First-principles data

compound	space group	theory	result
TbTmO<sub>2</sub>(OH)<sub>2</sub>	No. 6	DFT (r2SCAN)	hole mass (along a) 0.92 m_e; hole mass (along b) 1.4 m_e; hole mass (normal to the ab plane) 14 m_e
C<sub>6</sub>H<sub>7</sub>BrN<sub>2</sub>O<sub>3</sub>Pb	No. 14	r2SCAN+rVV10	hole mass (along b) 1.2 m_e; hole mass (along a) 1.3 m_e; hole mass (normal to the ab plane) 4.4 m_e
CaZnHf<sub>2</sub>N<sub>4</sub>	No. 63	DFT (r2SCAN)	hole mass (along a) 0.69 m_e; hole mass (along c) 0.75 m_e; hole mass (along b) 1.9 m_e
BaSrGeO<sub>4</sub>	No. 19	DFT (r2SCAN)	hole mass (along b) 3.1 m_e; hole mass (along a) 6.7 m_e; hole mass (along c) 24 m_e
CuScS<sub>2</sub>	No. 160	DFT (r2SCAN)	hole mass (in the ab plane) 0.71 m_e; hole mass (along c) 0.89 m_e
Cs<sub>2</sub>TlF<sub>5</sub>	No. 12	DFT (r2SCAN)	hole mass (at 14° from the normal to the bc plane) 32 m_e; hole mass (along b) 33 m_e
K<sub>6</sub>SnBr<sub>8</sub>	No. 148	r2SCAN+rVV10	hole mass (in the ab plane) 16 m_e; hole mass (along c) 18 m_e
C<sub>12</sub>H<sub>13</sub>NO<sub>5</sub>	No. 2	r2SCAN+rVV10	hole mass (at 6° from [1−11]) 1.6 m_e; hole mass (at 15° from [11−1]) 3.4 m_e